| Compound | Case | Method | Remark | Cell spin magnetic moment [Bohr magnetons] | Maximum site-projected spin moment [Bohr magnetons] |
|---|---|---|---|---|---|
| 2H-ZnS | neutral vacant Zn site (Va<sub>Zn</sub>), biaxially strained by -1% in the (0001) plane, cell of 36 atoms | PBE | doubtful | 0.478 | 0.052 |